DFT results

formula, space group, theory, remark, relative energy E_rel (reference: C2221 structure) [meV atom⁻¹]
SnO₂ (stannic oxide), P6₂22, rSCAN, doubtful: it includes the strain energy of another functional's geometry, 22.33